Q: What does DD-RSH-CAM give for Al-site Rh in yttrium aluminum garnet (YAG) (lattice site of multiplicity 16 and Wyckoff letter a, bonded to 6 O, bond lengths averaging 1.92 Å)?
A: The no-phonon line energy for electron trapping by the defect in charge state +1 is 5.38 eV, the reorganization energy for electron capture by the q = +1 defect is 0.98 eV, the average phonon energy for electron capture in charge state +1 is 87 meV, the lower-bound estimate of the Huang–Rhys parameter S for electron trapping in charge state +1 is 11.2, the classical nonradiative multiphonon (NMP) barrier for electron capture in charge state +1 is 4.93 eV and the vertical emission energy for radiative electron capture by the +1 state is 4.40 eV.

Q: What does HISS give for the Ge–vacancy complex (Ge_Al–V_N) in wurtzite aluminum nitride (space group P6₃mc, No. 186) (total spin moment of 1 μB in the +1 charge state and 0 μB in the 0 charge state) (remark: such values missed their lab check)?
A: The Franck–Condon relaxation energy in charge state +1 after a vertical transition from charge state 0 is 0.86 eV, the HR factor, q = +1, starting at the q = 0 geometry is 17, the effective mode energy in charge state +1, one-dimensional +1/0 configuration coordinate is 42 meV, the Franck–Condon relaxation energy in charge state 0 after a vertical transition from charge state +1 is 0.89 eV, the HR factor, q = 0, starting at the q = +1 geometry is 17 and the effective mode energy in charge state 0, one-dimensional +1/0 configuration coordinate is 46 meV.

Task: estimate the G0W0@ωB97X-D3(BJ)//ωB97X-D3(BJ) result for gaseous B(OiPr)2 (name: diisopropoxoboron) (remark: not checked against measurements).
Answer: E_B of occupied level 19 (numbered from the HOMO, degenerate levels grouped) 19.5 eV, E_B of occupied level 20 (numbered from the HOMO, degenerate levels grouped) 20.3 eV, E_B of occupied level 21 (numbered from the HOMO, degenerate levels grouped) 22.7 eV, E_B of occupied level 22 (numbered from the HOMO, degenerate levels grouped) 25.0 eV, E_B of occupied level 23 (numbered from the HOMO, degenerate levels grouped) 31.2 eV and E_B of occupied level 24 (numbered from the HOMO, degenerate levels grouped) 31.9 eV

Task: estimate the optB88-vdW//rev-vdW-DF2 result for the reaction tmeda* → CH3N(CH3)CH2CHN(CH3)CH3* + H* on Al-terminated NiAl(100) (tmeda: tetramethylethylenediamine) (remark: the same calculation in rev-vdW-DF2 missed its lab check).
Answer: forward barrier E_a,fwd, referenced to the adsorbed reactant 1.30 eV and E_TS relative to the gas-phase reactant -0.52 eV

Q: What does HSE06-D3(BJ)//r2SCAN+rVV10 give for the etch step (*Ge)3GeBr + H2O(g) → (*Ge)2GeBr(OH) + *GeH (H2O breaking the Ge-Ge back bond) on Br-terminated Ge(111) with one Br per top-layer Ge atom (surface area of 1.25 nm² per cell) (remark: not checked against measurements)?
A: The adsorption energy of the unreacted molecule (negative = exothermic) is -0.14 eV and the energy of the product relative to the separated reactants is 1.50 eV.

Task: estimate the optB88-vdW//rev-vdW-DF2 result for the reaction Ni(CH2CHCH)(Cp)* → Ni(Cp)* + CH2CHCH* on Ni/Si-terminated NiSi(010) (axes b < a < c) (remark: this method puts whole depositions too far uphill; an adsorbate's ring lies on the surface, and has nearly left its metal).
Answer: reaction energy for separately adsorbed reactants and products -0.82 eV

Task: estimate the HSE06-D3(BJ)//r2SCAN+rVV10 result for the etch step SF6(g) → F (on 1 Hf) + SF5 (on 1 Hf and 1 O) (SF6 breaking its S-F bond) on bare amorphous HfO2 (1.19 nm² cell) (remark: not checked against measurements; a lower path may exist; one patch of a glass that a learned potential made).
Answer: reaction barrier with respect to the adsorbed reactant 1.70 eV, TS energy relative to separated reactants 1.25 eV, transition-state energy relative to the final state, E_TS − E_FS 3.19 eV and effective activation energy E_a,eff (largest uphill climb from any state to a later one) 1.70 eV

Q: What does rev-vdW-DF2 with HSE06 band edges give for interstitial Co in zircon (ZrSiO₄) (atoms exchanged with reservoirs of the pure elements) (remark: a lower state may be missing; not checked against measurements)?
A: The defect formation energy at mid-gap is 3.14 eV and the energetically most favorable charge state, Fermi level halfway between VBM and CBM is 1 e.

Task: estimate the DFT-PBEsol result for Co_6 adsorbed on pristine rutile TiO₂(110) (most favorable adsorption geometry found, cluster unreacted with the surface) (remark: the same calculation in r2SCAN+rVV10 missed its lab check; includes a change of depth between the clusters; depends on the slab's thickness).
Answer: fragmentation energy, N → 4 + 2 atoms, both fragments adsorbed 1.11 eV and fragmentation energy, N → 3 + 3 atoms, both fragments adsorbed 1.25 eV

Task: estimate the rev-vdW-DF2 result for a SnSSe (Se-Sn-S from the bottom) on ZrS₂ bilayer with the ZrS₂ layer on AbC and the SnSSe layer on CbA sites (stacking written from the bottom layer up, anion sites capitalized, lattice mismatch fully accommodated by strain) (remark: not checked against measurements; sensitive to the choice of valence shells).
Answer: ΔE vs. AbC AcB stacking 72.60 meV per unit cell and interlayer spacing d (between the facing atomic planes) 3.562 Å

Task: estimate the RPBE result for Y solute at the Cu(111)∥bcc-Ta(110) CSL interface (Γ = 1/0.78 atoms/nm², 14:10 interface supercell, twisted by 10.2°, Ta lattice strained 3.1% and -2.7%) (remark: the same calculation in r2SCAN missed its lab check; an idealized interface, with no sites tried inside the Ta; the conductor would break within itself first).
Answer: effect of solute on work of separation, per solute atom, Rice-Wang (positive = cohesion-enhancing, negative = embrittling), Ta-side fracture surface carrying the solute -0.13 eV

Q: What does r2SCAN+rVV10 give for the band of the skeletal bend at CH bonded to two C and Rh (the 2nd highest in wavenumber of 3 such; 2 modes per cell) at the reacting site after the step RuCp2 → Ru(C5H5)* + C5H5* on bare Rh(111) (1.0 nm² cell) (remark: such values missed their lab check in r2SCAN+rVV10; the product may have lower forms)?
A: The minimum harmonic wavenumber among the band's modes is 595 cm⁻¹ and the ω_harm (highest mode of the band) is 611 cm⁻¹.

Q: What does hybrid DFT (HSE06) give for B on Mg's site next to Ti on Mg's site in MgO (space group Fm-3m) (charge -1, spin 1, about Cs symmetry, nucleus: O with 4 Mg at 1.89 to 2.09 Å and 1 Ti at 2.08 Å, 2.08 Å from the atom with the most spin)?
A: The isotropic part of the ¹⁷O hyperfine tensor is 11.5 MHz, the uniaxial hyperfine constant b of the oxygen-17 nucleus (A∥ = a + 2b) is 1.42 MHz, the eQV_zz/h at the ¹⁷O nucleus is 3.76 MHz, the EFG asymmetry (V_xx − V_yy)/V_zz is 0.12, the Voronoi atomic spin population ρ is -0.005 electrons and the site-projected net spin of s character (PAW sphere) is -0.003 electrons.

Task: estimate the PBEsol ΔSCF on HSE06 geometries result for a Ga atom (bonded to 1 O at 1.89 Å and 3 N at 1.91 to 2.00 Å; bonded to the added O; 1.3 Å into the GaN from the interface at the N face (000-1) of GaN) at an N dangling bond (backed by three Ga) with O in place of the N (charge 0; 1.0 Å into the GaN from the interface at the N face (000-1) of GaN) in a stack of GaN capped with SiO₂ on its polar surfaces (remark: atoms' shifts narrowly missed their lab check; one small model of the interface).
Answer: Ga 2p BE shift vs. the same atom without the defect 0.21 eV, Ga 2p chemical shift due to initial-state effects, relative to the same atom in the defect-free system 0.11 eV and final-state (screening) contribution to the Ga 2p binding energy shift relative to the same atom in the defect-free structure 0.10 eV

Task: estimate the spin-polarized r2SCAN+rVV10 on geometries relaxed without spin result for a shorted capacitor of wurtzite Al0.67Sc0.33N (0001) on Pt(111) and under Hf-ended HfN(111) (8 cation planes thick, ordered alloy with zigzag chains of the rarer cation, fcc Pt and rock-salt HfN strained to fit the film, abrupt single-domain model, at the bottom electrode) (remark: the same calculation in r2SCAN+rVV10 missed its lab check; includes any change in the interface's bonding).
Answer: ΔΦ_B for electrons (P away from electrode − P toward electrode) -0.61 eV

Task: estimate the r2SCAN+rVV10 result for the reaction La-O + H2 → La-H + H-O of one molecule with one La-O bond in amorphous La2O3 (at one 2.44 Å bond picked for a low transition state, with the attacked La bonded to 6 O, and the leaving O to 4 La at angles of 90°, 119° and 137° to the bond) (remark: a learned potential made the glass).
Answer: ZPE correction to the energy of the reactant complex (relative to the isolated molecule and pristine glass) 0.17 eV

Task: estimate the HSE06 (relaxed in HSE06) result for chlorine substituting for oxygen in amorphous indium gallium zinc oxide (In:Ga:Zn = 2:3:1) (site-averaged) (remark: a learned potential made the glass; not checked against measurements; a lower hop is often missed; one hop doesn't show how mobile it is; the sites that gave a value needn't be typical).
Answer: lowest single-hop migration barrier of Cl, charge +1 1.26 eV

Task: estimate the PBE0-D3(BJ)//ωB97X-D3(BJ) result for the abstraction Si(CH₃)₄(g) + CF₃(g) → Si(CH₂)(CH₃)₃(g) + CHF₃(g).
Answer: reaction enthalpy ΔH_r (298 K) -13.5 kJ mol⁻¹

Q: What does DFT-PBEsol give for N diffusion along the (21-31) twin boundary in hcp Ru (remark: the same calculation in r2SCAN missed its lab check)?
A: The energy of substitutional N relative to the lowest-energy N configuration there is 1.43 eV and the excess energy of N on an interstitial site over the most favorable N configuration there is 0.00 eV.

Q: What does rev-vdW-DF2 give for the formation of AlF₂* and CH₃CH(CH₂)CH₃* from Al(CH₃CH(CH₂)CH₃)F₂* on the Ni₂Al₃(101̄1) surface terminated by aluminum?
A: The aluminum-carbon distance in the activated complex (bond being broken) is 2.48 Å, the imaginary frequency of the transition state (magnitude, rigid slab) is 29 cm⁻¹, the q_ads(TS), net Bader charge is -1.47 e and the ZPE(TS) − ZPE(reactant state) is -0.03 eV.

Task: estimate the r2SCAN+rVV10 result for the band of the symmetric N-H stretch of weakly hydrogen-bonded NH2 bonded to Si (one mode per cell) at the reacting site before the step N-H* + SiHCl3 → N-SiHCl2* + HCl on (0001) face of beta-Si₃N₄ carrying 6.0 NH₂ sites and 6.0 NH sites per nm² (in-plane cell area of 1.5 nm²) (remark: not checked against measurements).
Answer: infrared band strength per cell for out-of-plane polarisation 0.0 km/mol

Task: estimate the HSE06//r2SCAN+rVV10 result for the clean GaN(101̄0) surface after uptake of 2.0 Cl atoms/nm² (surface area of 0.99 nm² per cell).
Answer: vacuum-level shift ΔE_vac from the unmodified surface, with the slab-interior potential as reference 1.02 eV

Q: What does HSE06 on r2SCAN geometries give for an O atom (bonded to 2 In and 1 Zn at 2.00 to 2.10 Å) in amorphous indium zinc oxide with an atomic In:Zn ratio of 5:1 (melt-quench model no. 4, without defects) (remark: such values missed their lab check; a learned potential made the glass)?
A: The ¹⁷O quadrupolar coupling constant C_Q is 3.54 MHz.

Task: estimate the binary-encounter-Bethe (BEB) theory on Hartree-Fock orbitals with an ωB97M-V threshold result for gaseous Sb(SH) (name: (sulfanyl)antimony) (remark: this method missed its lab check).
Answer: maximum total electron-impact ionization cross section 9.17 Å²